We ran r2SCAN+rVV10 with HSE06 band edges on N vacancy in C7H7NO6Sr (P-1) and found that its number of unpaired electrons (q = +1) is 2.

We ran r2SCAN with HSE06 band edges on a native O interstitial in tricadmium silicate (Cd3SiO5) (P4/nmm) and found that its number of unpaired electrons (q = -2) is 0.00.

When a Cd-on-vanadium antisite in brannerite-type cadmium metavanadate is calculated with r2SCAN with HSE06 band edges, the number of unpaired electrons (q = +1) is 2.

When Nb on Al's site in monoclinic AlNbO4 (C2/m) is calculated with r2SCAN with HSE06 band edges (remark: further charges may be stable), the number of unpaired electrons (q = 0) is 2.

When a native O interstitial in indium disilicate (In2Si2O7) (C2/m) is calculated with r2SCAN with HSE06 band edges, the number of unpaired electrons (q = +2) is 2.

When a substitutional C impurity at the O site in strontium germanate (SrGeO3) (P-1) (crystallographic site 2i, (x, y, z) = (0.31, 0.63, 0.67)) is calculated with r2SCAN with HSE06 band edges, the number of unpaired electrons (q = 0) is 0.00.

When N on O's site in rhombohedral LaAlO3 (R-3c) is calculated with r2SCAN with HSE06 band edges (remark: further charges may be stable), the number of unpaired electrons (q = +2) is 1.

We ran r2SCAN with HSE06 band edges on an Y-on-Ba antisite in BaY4Si5O17 (P21/m) and found that its number of unpaired electrons (q = -1) is 2.